diffusion of the pair of substitutional W and a vacancy on Ni sites along the (110) twin boundary in MnP-type NiSi
functional: PBEsol
remark: not checked against measurements
migration energy along [001]: 2.29 eV
migration energy along [1$\bar{1}$0]: 2.29 eV
lowest-direction migration energy relative to bulk: 0.26 eV
migration barrier in the easiest direction minus the bulk's, plus the segregation energy: -0.66 eV

β-Si$_3$N$_4$(0001) with 6.0 NH$_2$/nm² and 6.0 NH/nm², band of the Si-N stretch of NH2 bonded to Si (mixed with the motion of the slab's own bonds; 6 modes per cell) at the reacting site before the step N-MoF5* + N2H4 → N-MoF4(NHNH2)* + HF (earlier: MoF6 binds at N-H and loses F as HF; one surface proton had also moved), simulation cell of 1.5 nm²
functional: rev-vdW-DF2
remark: not checked against measurements; less sure, as it couples to atoms that were held
IR intensity per cell with the field normal to the surface: 70 km/mol